Computed values

1. PdAuSb3 in Pm: DFT (r2SCAN) total magnetic moment per atom 0.00 Bohr magnetons per atom